Compound & Case & Functional & Remark & Result \\
\hline
an isolated pair of neutral Be and Sc atoms & lowest electronic state found, relative to the separate atoms & scalar-relativistic ωB97M-V & not checked against measurements & pair potential V(r) at r = 0.07 Å 10725.8 eV; pair potential V(r) at r = 0.1 Å 6353.1 eV; pair potential V(r) at r = 0.125 Å 4480.0 eV; pair potential V(r) at r = 0.15 Å 3327.1 eV; pair potential V(r) at r = 0.2 Å 2012.4 eV; pair potential V(r) at r = 0.25 Å 1295.4 eV \\
neutral In atom interacting with a second neutral In atom in vacuum & lowest electronic state found, relative to the separate atoms & scalar-relativistic r2SCAN & not checked against measurements & pair potential V(r) at r = 2.4 Å -0.805 eV; pair potential V(r) at r = 2.6 Å -1.199 eV \\
an isolated pair of neutral Sb and Tl atoms & lowest electronic state found, relative to the separate atoms & scalar-relativistic r2SCAN & not checked against measurements; lacks spin-orbit coupling, which matters here & pair potential V(r) at r = 2 Å 3.717 eV; pair potential V(r) at r = 2.2 Å 0.769 eV; pair potential V(r) at r = 2.4 Å -0.732 eV; pair potential V(r) at r = 2.6 Å -1.299 eV \\
pair of neutral Os and Au atoms in vacuum & lowest electronic state found, relative to the separate atoms & scalar-relativistic ωB97M-V & not checked against measurements & pair potential V(r) at r = 1 Å 324.2 eV; pair potential V(r) at r = 1.1 Å 200.8 eV \\
pair of neutral Mg and La atoms in vacuum & lowest electronic state found, relative to the separate atoms & scalar-relativistic CCSD(T) & not checked against measurements & pair potential V(r) at r = 1.2 Å 64.77 eV; pair potential V(r) at r = 1.3 Å 47.06 eV; pair potential V(r) at r = 1.4 Å 33.82 eV; pair potential V(r) at r = 1.5 Å 24.21 eV; pair potential V(r) at r = 1.6 Å 17.24 eV; pair potential V(r) at r = 1.8 Å 9.000 eV \\
pair of neutral Cr and Cs atoms in vacuum & lowest electronic state found, relative to the separate atoms & scalar-relativistic CCSD(T) & not checked against measurements & pair potential V(r) at r = 1 Å 173.5 eV; pair potential V(r) at r = 1.1 Å 113.7 eV; pair potential V(r) at r = 1.2 Å 76.82 eV; pair potential V(r) at r = 1.3 Å 51.98 eV; pair potential V(r) at r = 1.4 Å 35.21 eV; pair potential V(r) at r = 1.6 Å 16.78 eV \\
pair of neutral Cd and Xe atoms in vacuum & lowest electronic state found, relative to the separate atoms & scalar-relativistic MP2 & not checked against measurements & pair potential V(r) at r = 2.6 Å 1.243 eV; pair potential V(r) at r = 2.8 Å 0.684 eV; pair potential V(r) at r = 3 Å 0.359 eV; pair potential V(r) at r = 3.25 Å 0.138 eV; pair potential V(r) at r = 3.5 Å 0.031 eV; pair potential V(r) at r = 3.75 Å -0.016 eV \\
pair of neutral Cu and In atoms in vacuum & lowest electronic state found, relative to the separate atoms & scalar-relativistic r2SCAN & not checked against measurements & pair potential V(r) at r = 1.3 Å 39.33 eV; pair potential V(r) at r = 1.4 Å 24.51 eV; pair potential V(r) at r = 1.5 Å 15.13 eV; pair potential V(r) at r = 1.6 Å 8.899 eV; pair potential V(r) at r = 1.8 Å 2.120 eV; pair potential V(r) at r = 2 Å -0.754 eV \\